Calculated properties

compound	symmetry	case	method	remark	result
SiO2 on the {0001} faces of 4H-SiC (structural model 3)	-	Si atom (bonded to 4 C at 1.87 to 1.90 Å; 5.8 Å from the defect's centre; 6.4 Å into the 4H-SiC from the interface at the C face (000-1) of 4H-SiC) at interstitial H (charge +1; 4.5 Å into the 4H-SiC from the interface at the Si face (0001) of 4H-SiC) in a stack	HSE06 ΔSCF	atoms' shifts narrowly missed their lab check; one small model of the interface; the frozen core made Si's shifts 12% too large in test molecules	EB(Si 2p) − ⟨EB⟩(Si 2p inside defect-free 4H-SiC) 0.26 eV
amorphous Ga-Zn-O with Ga:Zn = 1:5	-	O atom (bonded to 1 Ga and 3 Zn; to 1 Ga and 2 Zn without the defect; 2.94 Å from the defect) at an O vacancy (charge 0; the missing O was bonded to 1 Ga and 3 Zn; nearest metals Ga at 1.4 Å, Zn at 1.7 Å, Zn at 2.0 Å, Zn at 2.3 Å and Zn at 3.4 Å)	DFT-r2SCAN	such values missed their lab check; a learned potential made the glass	¹⁷O quadrupolar coupling constant C_Q 3.71 MHz; EFG tensor asymmetry 0.60
the reaction SiH4* → SiH3* + H* on Si-terminated TaSi2(10-12) precovered with 6.5 I per nm²	-	1.53 nm² cell	harmonic transition-state theory on optB88-vdW//rev-vdW-DF2	the same calculation in rev-vdW-DF2 missed its lab check on clean surfaces' barriers; the surface itself rearranges; an adsorbed state may be short-lived; the barrier may be far too high, as the path may not begin at the reactant's lowest pose; the layer rearranges into a higher form than its reference, and a lower one may exist; the search may have missed a lower arrangement of the layer; getting through the layer probably has a higher barrier	lg(k_fwd/s⁻¹) at 200 °C -2.3; lg(k_fwd/s⁻¹) at 300 °C -0.2; lg(k_fwd/s⁻¹) at 400 °C 1.3
hexagonal La2O3	P-3m1	Hf on La's site, charge +1, on the O site with 4 La at 2.37 to 2.45 Å, atom: O with 1 Hf at 2.17 Å and 4 La at 2.61 to 2.87 Å, 2.2 Å from the defect	PBEsol ΔSCF on r²SCAN geometries	such values missed their lab check	O 1s core-level shift relative to the same site in the perfect crystal 0.48 eV; O 1s core-level shift with respect to the site-averaged pristine bulk value 0.23 eV
monocation [Ti(C6H4O2)(OH)(H2O)4]⁺ in water solution	-	pentagonal bipyramidal, singlet, ligand bound by 2 phenolic O; ligand, in any protonation state: catecholate	ωB97M-V/SMD//B3LYP-D4 with no outer waters	-	net atomic charge of titanium from intrinsic atomic orbitals 1.52 e; IAO charge on the benzene-1,2-diolate ligand -0.90 e; average intrinsic atomic orbital (IAO) charge per coordinated water molecule 0.18 e; net IAO charge on coordinated hydroxide -0.33 e; partial charge on the most positive H atom from intrinsic atomic orbital analysis 0.442 e
amorphous Ir36Ta54N10 (a-Ir36Ta54N10)	-	melt-quenched	DFT-PBEsol	not fully relaxed; a learned potential made the glass	dens. 17.9 g/cm3
SnF3(AsH3)⁺ formation from gas-phase SnF4(AsH3) (e⁻ + SnF4(AsH3) → SnF3(AsH3)⁺ + F + 2e⁻)	-	-	CCSD(T)//ωB97X-D3(BJ)	not checked against measurements	thermochemical threshold Eth(0 K) 12.39 eV
the reaction SiHI2* → SiHI* + I* on Si-terminated HfSi(210) (axes b < c < a)	-	-	rev-vdW-DF2	-	breaking I-Si bond distance at the TS 4.08 Å; absolute value of the transition-state imaginary frequency, frozen slab 19 cm⁻¹; q_Bader(ads) at the TS -0.95 e; zero-point energy contribution to the forward activation barrier 0.00 eV
bare (110)-oriented molybdenum surface	-	surface Mo atom (bonded to 10 Mo, and to N of the adsorbate; 0.2 Å above the adsorbate-free surface's top heavy atom; one of 3 alike) beside intact adsorbed Zr(NEtMe)4, coverage 0.65 per nm²	r²SCAN ΔSCF on r²SCAN+rVV10 geometries	its lab check passed, but had no case like this	binding energy of the Mo 3d5/2 photoemission line (zero at the Fermi level, calibrated using one measured line) 227.78 eV; Mo 3d5/2 binding energy shift relative to the substrate peak -0.12 eV; initial-state contribution to the Mo 3d5/2 core-level shift relative to the substrate peak 0.00 eV; Mo 3d5/2 final-state shift vs. the substrate line -0.12 eV
gaseous Ti(C6H10NO2)2(OtBu)2 (C6H10NO2 has SMILES CC([O-])=CC(=O)N(C)C)	-	from the crystal with space group C2/c, 2 formula units per primitive cell	rev-vdW-DF2	-	lowest harmonic frequency ω_min 17 cm⁻¹
bare (010) β-Ga2O3	-	N atom (in H8NSi3; bonded to 3 Si, and to Ga of the surface) of reacted trisilylamine (split into H8NSi3 (on Ga and O) and H (on Ga)), coverage 0.73 per nm²	HSE06 ΔSCF on r²SCAN+rVV10 geometries	its lab check passed, but had no case like this; the surface is metastable, as it has a lower form; other products may be lower	N 1s binding energy (referenced to the vacuum level of the adsorbate-free surface, calibrated to one measured line) 405.07 eV
monoclinic ZrO2	P21/c	Ga on Zr's site next to Ta on Zr's site, charge -1, spin 1/2, about C1 symmetry, nucleus: Zr with 7 O at 2.04 to 2.28 Å, 3.42 Å from the atom with the most spin	r²SCAN on HSE06 geometries	hardly checked against measurements for such a metal; the isotropic part lacks core polarization; in a test radical the isotropic part was over 25% off the all-electron value	Zr-91 spin-dipolar hyperfine constant A_dip (A∥ = A_iso + 2A_dip) 0.54 MHz
reaction of SiH2I2 with HN(CH3)2 to form SiHI2N(CH3)2 and H2 in the gas phase	-	-	PBE0-D3(BJ)//ωB97X-D3(BJ)	the same calculation in ωB97M-V missed its lab check on activation energies	enthalpic barrier at 298 K from infinitely separated reactants along the singlet reaction path 97.6 kJ mol⁻¹
bare RuAl(110)	-	ordered monolayer of the carboxylic acid C12H25NO2 (R-COOH → RCOO* + ½ H2, R = 11-aminoundecyl), 3.99 molecules per nm², 1 per cell	BEEF-vdW on rev-vdW-DF2 geometries	not checked against measurements; r2SCAN+rVV10's magnetism here may be an artefact	ΔE_rxn per molecule (vs uncoated surface + gas, negative if favourable) -1.94 eV; work function of the bare surface 4.90 eV
non-crystalline In–Ga–Zn oxide with [In]:[Ga]:[Zn] = 1:1:2	-	O atom (bonded to 1 In, 1 Ga and 2 Zn; 3.47 Å from the defect) at an O vacancy (charge +2; the missing O was bonded to 1 Ga and 2 Zn; nearest metals Zn at 2.4 Å, Zn at 2.5 Å, Ga at 3.0 Å, Zn at 3.1 Å and Ga at 3.3 Å)	HSE06 on r²SCAN geometries	such values missed their lab check; a learned potential made the glass	¹⁷O quadrupolar coupling constant C_Q -2.53 MHz
CH3C(CH2)NCHCHNC(CH3)CH3/NiAl(100) (Al-terminated)	-	-	r²SCAN+rVV10//rev-vdW-DF2	the same calculation in rev-vdW-DF2 missed its lab check	ΔE_form with CH4, NH3 and H2 gases as the energy reference 5.82 eV
reconstructed clean monoclinic HfO2(001) after replacing O with S at a density of 8.5 per nm²	-	recoil ejection of HfS4 from the surface, kick along the outward normal to the group HfS4 as a whole with ligands that it shared with its neighbours, which has 2 Hf-O and 7 S-Hf bonds to the surface and whose Hf lies 1.38 Å below the highest atom, 1.06 nm² cell at 0 K	PBEsol on r²SCAN geometries	not checked against measurements	ΔE for removal of neutral HfS4 to infinity (all atoms frozen) 20.18 eV
non-crystalline In–Ga–Zn oxide with [In]:[Ga]:[Zn] = 10:1:1	-	O atom (bonded to 4 In at 2.10 to 2.27 Å), defect-free, quenched sample 6	HSE06 on r²SCAN geometries	such values missed their lab check; a learned potential made the glass	¹⁷O quadrupolar coupling constant C_Q 2.24 MHz
gas-phase dissociation Ga(OH)(Me-amd)2 → Ga(Me-amd)2 + OH	-	Me-amd: N,N'-dimethylacetamidinato	ωB97M-V//ωB97X-D3(BJ)	not checked against measurements	BDE(0 K) 4.60 eV
Ta monomer on W(100)	-	-	r²SCAN+rVV10	the slab's magnetism may be an artefact	nearest-neighbour distance to W at the preferred adsorption site 2.61 Å; height h at the preferred adsorption site, above the top atom of the clean surface 1.48 Å; Bader charge q in the most favorable site 0.11 e; Hirshfeld spin moment (absolute value) of the adsorbed atom at its global-minimum adsorption site 0.01 Bohr magnetons
short-circuited Ru(0001)/HfO2(111)/Ru(0001) capacitor with a polar Pca2_1 film	-	6 cation planes thick, hcp Ru strained to fit the film, abrupt single-domain model, polarization counted from cubic fluorite, with 1 O removed for each outermost cation at its top interface, polarized toward the top interface	r²SCAN+rVV10	not checked against measurements	polarization along the film normal for the mid-film structure at zero electric field, with respect to cubic fluorite 27.0 μC/cm²; displacement field D in the middle of the film 25.9 μC/cm²; strain normal to the interface at the film's mid-thickness, taking bulk with the same in-plane lattice as zero 0.2 %; mean out-of-plane polar cation–anion off-centring in the bulk material 0.17 Å
tetragonal Sn	I4_1/amd, No. 141	white-tin-type structure, in tension along [110], other stresses relaxed	DFT-r2SCAN	-	minimum eigenvalue of the acoustic tensor at 12.5% tensile strain 1.6 GPa
H-terminated Si(001)-(2×1) under −3.0% in-plane strain	-	neutral Te atom on Si's site, 2.22 nm² cell	rev-vdW-DF2//r²SCAN+rVV10	r2SCAN+rVV10 missed its lab check	ΔE_seg (ninth layer to top layer, H of that site removed as ½ H2), negative if favourable -1.58 eV
Si	-	point defect Li(i), charge +1	HSE06 (partly with r²SCAN force constants) + T-matrix	not checked against measurements	lowest resonance frequency of phonon scattering from scattering phase shifts, sharp and broad resonances alike 7.1 THz
4H-SiC(11-20) with 22.4 O per nm² adsorbed onto the initially bare surface	-	removal of one surface atom as SiO(g), 1.07 nm² cell	HSE06//r²SCAN+rVV10	not checked against measurements; a lower structure may exist; a rebuilt layer, which a real surface needn't reach; an upper bound	ΔE_removal at the most favorable site found, with any ligands drawn from the surface 6.63 eV
surface reaction SiH2I2(ad) → SiHI2(ad) + H(ad) on the Si termination of C54-TiSi2(111) in the presence of 5.9 preadsorbed I atoms per nm²	-	1.36 nm² cell	r²SCAN+rVV10//rev-vdW-DF2	the same calculation in rev-vdW-DF2 missed its lab check on clean surfaces' barriers; the surface itself rearranges; the layer rearranges into a higher form than its reference, and a lower one may exist; the layer has a lower arrangement that the search missed; only an estimate, as no saddle converged	Ea of the reverse step, with the products adsorbed apart as the reference 1.19 eV
beta-Si3N4	P63/m	Si on N's site next to Ti on Si's site, charge +2, spin 3/2, on the N site with 3 Si at a mean 1.74 Å, about Cs symmetry, nucleus: Si with 3 N at 1.73 to 1.76 Å, 2.56 Å from the atom with the most spin, mean of 2 alike	DFT-HSE06	the ground state is unsure; the isotropic part lacks core polarization	²⁹Si isotropic hyperfine coupling constant -60.1 MHz; axial component b of the ²⁹Si hyperfine tensor (A∥ = a + 2b) -6.07 MHz
In2O3(111) (bixbyite, hydroxylated, bridging OH: 3.4 nm⁻²)	-	surface In atom (bonded to 5 O, and to Cl of the adsorbate; 1.3 Å below the adsorbate-free surface's top heavy atom) beside reacted HCl (split into Cl (on In) and H (on O)), coverage 0.56 per nm²	r²SCAN on r²SCAN+rVV10 geometries	other products may be lower	net Bader charge of the indium atom in the ground state 1.91 e; Bader charge of In with the core hole (hole charge included) 2.33 e
non-crystalline In–Ga–Zn oxide with [In]:[Ga]:[Zn] = 4:2:3	-	O atom (bonded to 2 In and 1 Zn; 2.38 Å from the defect) at an O vacancy with one H 3.5 Å away (charge -1; as H on metal; the missing O was bonded to 3 In and 1 Zn; the metals nearest to the vacant site are In at 1.9 Å, In at 2.2 Å, In at 2.2 Å, In at 2.4 Å and Zn at 2.9 Å)	DFT-r2SCAN	such values missed their lab check; a learned potential made the glass; it may ionize in a larger cell; metals trap two of the electrons, and in HSE06 such forms are almost never as stable as charge +1	¹⁷O quadrupolar coupling constant C_Q 5.06 MHz; EFG tensor asymmetry 0.69
lateral F diffusion within the coincidence-lattice interface of Ir(111) on N-terminated TiN(111)	-	matched at 16:13 surface cells, rotated by 13.9°, TiN strained by 0.8% and 0.8%	RPBE	the same calculation in r2SCAN missed its lab check; an idealized interface	interstitial F migration energy along [-101] 1.64 eV; interstitial F migration energy along [1-21] 1.64 eV
MeOH adsorbed on AlN(0001), with OH on three in four of the top Al atoms and H2O on the rest	-	coverage 1.00 per nm², intact	r²SCAN+rVV10	the slab has an unscreened polarization field; the surface is metastable, as it has a lower form	shortest O-H···O hydrogen bond length, from surface H to acceptor O 1.44 Å; largest change in oxygen-hydrogen bond length on adsorption 0.058 Å; largest change in carbon-oxygen bond length on adsorption 0.007 Å; largest change in carbon-hydrogen bond length on adsorption -0.003 Å
hydroxylated α-Al2O3(0001), with 15.3 bridging OH per nm²	-	band of the O-H stretch of hydrogen-bonded OH bonded to two Al (the higher in wavenumber of 2 such; 2 modes per cell) at the reacting site after the step O-H* + MoOCl4 → O-MoOCl3* + HCl, 1.4 nm² cell	DFT-PBEsol	the product may have lower forms	avg. bond length (stretching bonds) 0.979 Å